First-principles data

Q: What does TM give for VPtS₃Se (P3m1, #156) (spin-unpolarized) (remark: doubtful: it includes the strain energy of another functional's geometry)?
A: The energy relative to the ferromagnetically initialized configuration is 125.0 meV per V atom.